First-principles data

We ran r2SCAN+rVV10 on a neutral Cu-on-Ca antisite in Ca2CoCuN2 (space group Pmmm) (24-atom cell, from the pure elements) (remark: doubtful: it includes the strain energy of another functional's geometry) and found that its formation energy E_f is 4.08 eV. We ran MS1 on the neutral gold vacancy (V(Au)) in AuAgS (space group P2_1/m, No. 11) (36-atom cell, from the pure elements) (remark: doubtful: it includes the strain energy of another functional's geometry) and found that its formation energy E_f is 0.65 eV. We ran GGA-PBEsol on the neutral phosphorus vacancy (V(P)) (next to 4 In) in AlIn5P2As4 (space group P3m1, No. 156) (48-atom cell, from the pure elements) and found that its formation energy E_f is 2.24 eV. We ran HSE on neutral antisite selenium on the sulfur sublattice (Se(S)) in ordered CdS0.25Se0.75 (space group Amm2, No. 38) (32-atom cell, from the pure elements) (remark: doubtful: it includes the strain energy of another functional's geometry) and found that its formation energy E_f is -0.04 eV. When neutral antisite selenium on the gallium sublattice (Se(Ga)) (site 4 of 4) in ordered GaTe0.5Se0.5 (space group P-1, No. 2) (32-atom cell, from the pure elements) is calculated with PET-OMat-S+D3(BJ) (machine-learned potential), the formation energy E_f is 1.67 eV. We ran r²SCAN on the neutral tantalum vacancy (V(Ta)) in NbTa2 (space group I4/mmm, No. 139) (27-atom cell, Nb-rich) and found that its formation energy E_f is 3.10 eV. When the neutral copper vacancy (V(Cu)) (site 2 of 2) in Cu3Pt2 (space group C2/m, No. 12) (30-atom cell, Cu-rich) is calculated with HSE (remark: doubtful: it includes the strain energy of another functional's geometry), the formation energy E_f is 1.42 eV. When neutral interstitial nitrogen (N(i)) in RuTa3 (space group Pm-3n, No. 223) (32-atom cell, Ta-rich) is calculated with HSE (remark: doubtful: it includes the strain energy of another functional's geometry), the formation energy E_f is 0.09 eV. When the neutral tin vacancy (V(Sn)) (site 4 of 4) in ordered Sn0.4Ge0.6 (space group Cm, No. 8) (30-atom cell, Sn-rich) is calculated with LDA (remark: doubtful: it includes the strain energy of another functional's geometry), the formation energy E_f is 3.07 eV. When the neutral oxygen vacancy (Vac(O)) (next to 4 Mg and 2 V) in VMg3O4 (space group P2/c, No. 13) (32-atom cell, from the pure elements) is calculated with GGA-PBEsol, the formation energy E_f is 5.83 eV. We ran HSE on the neutral arsenic vacancy (V(As)) (next to 2 As and 1 Pd) in Pd2Ca3As4 (space group C2/m, No. 12) (36-atom cell, from the pure elements) (remark: doubtful: it includes the strain energy of another functional's geometry) and found that its formation energy E_f is 0.95 eV. We ran GGA-PBEsol on the neutral gallium vacancy (V(Ga)) (next to 2 Ni) in Ga4NiCa (space group Pmma, No. 51) (24-atom cell, from the pure elements) and found that its formation energy E_f is 0.74 eV.